Calculated properties

Q: What does r²SCAN, of the electrons alone, at long wavelengths give for trigonal LiThCuAs2 [No. 156]?
A: The n is 3.792 and the optical birefringence is 0.129.

Task: estimate the HSE06, on the structure from r²SCAN, of the electrons alone, at long wavelengths result for rhombohedral NaAu(CN)2 [No. 166].
Answer: birefringence Δn calculated with HSE06 0.060 and n_HSE06 1.794

Q: What does rev-vdW-DF2 give for trigonal PtAu2Br6 [No. 162]?
A: The atomic volume is 25.7 Å³/atom.

Task: estimate the r²SCAN result for tetragonal Li4Cd3ZnP4 [No. 115].
Answer: formation energy from the elements -0.58 eV atom⁻¹

Q: What does r²SCAN give for KYNi3As3O [P4/nmm]?
A: The formation energy from the elements is -1.14 eV atom⁻¹.

Task: estimate the r²SCAN+D4 result for monoclinic Hg2SeO2F2 [No. 13].
Answer: net spin moment 0.00 μB per atom

Q: What does r²SCAN+rVV10 give for orthorhombic RbF3 [No. 58]?
A: The atomic volume is 18.5 Å³/atom.

Q: What does r²SCAN give for tetragonal CaNiBN [No. 129]?
A: The theoretical VBM–CBM gap is 0.00 eV.

Q: What does r²SCAN+rVV10 give for tetragonal CsAlSiS4 [No. 82]?
A: The theoretical density is 2.75 g/cm3 and the crystal binding energy relative to isolated atoms is 4.36 eV atom⁻¹.

Q: What does r²SCAN, from the optical spectrum give for Sc2Cr3Si4 [Pnma] (wavelength: 250, thickness: 10)?
A: The free-carrier plasma energy is 1.15 eV.

Q: What does G0W0 from r²SCAN give for orthorhombic scandium oxychloride [No. 59]?
A: The minimum direct G0W0 band gap (r2SCAN starting point) is 7.37 eV and the r2SCAN-based G0W0 direct–fundamental gap difference is 0.00 eV.

Task: estimate the r²SCAN result for tetragonal CaPtH2 [No. 123].
Answer: formation energy from the elements -0.69 eV atom⁻¹